Calculated properties

compound	symmetry	case	theory	remark	electron affinity (EA) [eV]
PtHfS2Se2	Pm	2D slab, 1L	LDA+SOC	doubtful	5.08
Zn2PI	R3m	2D slab, 3 monolayers	HSE06+D3(BJ)	doubtful	2.62